Simulation summary

Compound, Space group, Case, Functional, Remark, Result
Zn₄SSe₂Te, R3m, -, PET-OMat-S (machine-learned potential), -, volume 24.2 Å³ per atom
LiAg₂In₃O₆, C2/m, -, AM05, doubtful: it includes the strain energy of another functional's geometry, formation energy -1.30 eV per atom
Ti₂AgZnGa₂, P-6m2, at 12 GPa, PBEsol+DMFT, -, largest lasting moment of a d shell in the paramagnet 0.228 μB; largest instantaneous moment of a d shell 1.683 μB; mass enhancement of the quasiparticles 1.233
Si5Ge3Sn2, R3m, at 1 GPa, GGA-PBEsol, -, density of states within about 0.2 eV of the Fermi level 0.082 states/eV per atom
Zr₃Ti₆CN₂, C2/m, "+2.4% biaxial strain in the (001) plane, other dimensions held", r²SCAN, -, "density of states within about 0.4 eV of the Fermi level 0.678 states/eV per atom; energy relative to the unstrained cell 17.97 meV/atom; mean in-plane stress, positive in tension 7.335 GPa"
BaTiN₂, I-42d, at 5 GPa, optB88-vdW, -, calculated smallest direct gap 1.952 eV
Ge₅SnS₅Te, P3m1, -1.2% biaxial strain in the (0001) plane, PBE0-1/3, "doubtful: the k-points may have missed a band edge, or a crossing of bands", calculated smallest direct gap 2.148 eV
CsCdSb, P6₃/mmc, -, MACE-MPA-0+D3(BJ) (machine-learned potential), -, bulk modulus 21 GPa
Hf3TiO8, C2/m, -, evGW@r2SCAN, -, calculated smallest direct gap 5.319 eV
SrZn5, F-43m, -, GGA-PBEsol, -, density 6.288 g/cm³; mean distance to the nearest neighbour 2.823 Å; lattice constant a 7.593 Å; mean distance from the Zn site to its first shell of neighbours 2.883 Å
TaReS3Te, P3m1, -, LDA (VWN), -, magnetic moment 0.00 μB per atom
KRbZnSe₂, Ima2, -, r2SCAN+D3(BJ), -, electron effective mass 0.26 electron masses
2H-AuAlO2, P63/mmc, -, GGA-PBEsol, -, volume 11.1 Å³ per atom
Ti₃CuRh₂, P4/mmm, -, HSE, -, formation energy -0.61 eV per atom
Sc₂AgGa₃, P3m1, -, GGA-PBEsol, -, bulk modulus 91 GPa
SrPbTi2O6, Pmm2, -, GGA-PBEsol, -, Poisson's ratio (Hill average) 0.255